Compound, Space group, Case, Method, Remark, Result, measured
BiIn2Ni8, "P4/mmm, #123", "Au substitutional on Ni (site 2 of 3), 1 in 32", HSE06, -, energy of substitution -0.12 eV, -
TaHfSSe3, "Pm, #6", "2D form, 1 layer", r2SCAN+D3(BJ), -, electron work function 5.00 eV, -
Fe6PtNi2, C2/m, -, HSE06, doubtful: it includes the strain energy of another functional's geometry, ΔH_f -0.12 eV/atom, -
Pd3NbZr4, "P4/mmm, #123", -, PET-MAD-S 1.6 (machine-learned potential), -, lowest zone-center optical phonon frequency (negative if imaginary) 54.09 cm-1, -
InCuPd4, "C2/m, #12", -, r2SCAN, -, separation of the closest pair of atoms 2.709 angstrom, -
W3NbTa2C6, "Cm, #8", "Mo substitutional on W (site 2 of 3), 1 in 6", MS-PBEl, -, D(E) averaged from about 0.4 eV below to about 0.4 eV above E_F 0.503 states/eV per atom, -
brannerite (Ti2UO6), -, "(010)-oriented surface, 5.6 Å film", PBEsol+U+SOC, doubtful, calculated bandgap 0.00 eV, -
InNiRh2B, "P2/m, #10", -, PBEsol, -, D(E) averaged from about 0.4 eV below to about 0.4 eV above E_F 0.392 states/eV per atom, -
Gd2Si2O7, "C2/m, #12", "Sb substitutional on Si, 1 in 6", r2SCAN, -, energy of substitution 6.83 eV, -
Sc3In2Al3N8, P3m1, "neutral N vacancy (next to 3 Al and 1 In), 48-atom cell", PBEsol, -, calculated maximum gap around the Fermi energy 1.353 eV; calculated energy of the lowest unoccupied state relative to the highest occupied state 0.000 eV, -
AgPd6Hf, "P4/mmm, #123", "Li substitutional on Pd (next to 4 Ag and 8 Pd), 1 in 24", HSE06, -, energy of substitution -0.80 eV, -
Mo2TaN3 (10-10) surface, "P-31m, #162", 12.9 Å film, HSE06, -, calculated bandgap 0.00 eV, -
Mo3N2, "R-3m, #166", -, PBEsol, -, ΔH_f -0.51 eV/atom, -
Cu6Ni6RhCo, "Pm, #6", -, PBEsol, -, magnetization M 0.39 μB/atom, -
Zn3Cd5S3Se5, "P3m1, #156", "As substitutional on S (site 1 of 3), 1 in 9", r2SCAN, -, energy of substitution 2.25 eV, -
Fe2S3N, "Pm, #6", -, PBEsol, -, calculated bandgap 0.00 eV, -
Pd6Y2P3, "P31m, #157", "neutral P-on-Pd antisite defect (10-fold site), 33-atom cell, from the pure elements", PET-OMAD-S (machine-learned potential), -, defect formation energy 0.23 eV, -
SnHf2Pb3O9, "P3m1, #156", "Sb substitutional on Pb (site 3 of 3), 1 in 9", r2SCAN, -, energy of substitution 2.61 eV, -
PdFePt5, Cm, -, EAM (force field), -, bulk modulus B_0 271 GPa, -
NiTiGeSi (100) surface, "Pmn21, #31", 5.8 Å film, PBEsol, -, specific surface energy 1.42 J m⁻², -
CuO, "I4/m, #87", -, HSE06, doubtful: it includes the strain energy of another functional's geometry, ΔH_f -0.32 eV/atom, "CuO (tenorite, C2/c): formation enthalpy = -0.8152 eV/atom (298 K)"
tetragonal Cr2B (101) surface, -, 8.1 Å film, r2SCAN, -, average nearest-neighbor distance ⟨d_NN⟩ 2.104 angstrom; geometric slab thickness excluding atomic radii 6.707 angstrom; separation of the closest pair of atoms 1.988 angstrom, -
Ti7NbN8, R-3m, "Bi substituting for Ti (site 1 of 4), 14.3% Bi", r2SCAN, -, D(E) averaged from about 0.4 eV below to about 0.4 eV above E_F 0.361 states/eV per atom, -
Zn4Mg2S3Se3, "Cm, #8", "neutral S-on-Se antisite defect (next to 4 Zn), 48-atom cell, from the pure elements", r2SCAN+D4, doubtful: it includes the strain energy of another functional's geometry, defect formation energy -0.28 eV, -